CdHg<sub>5</sub>S<sub>4</sub>Se<sub>2</sub> [P1, No. 1] by HSE06+D3(BJ) -> hole effective mass m<sub>h</sub>* harmonically averaged over directions 0.748 m_0
LiCaBN<sub>2</sub> [I-4m2, No. 119] by HSE06 hybrid DFT (remark: doubtful) -> hole effective mass m<sub>h</sub>* harmonically averaged over directions 2.974 m_0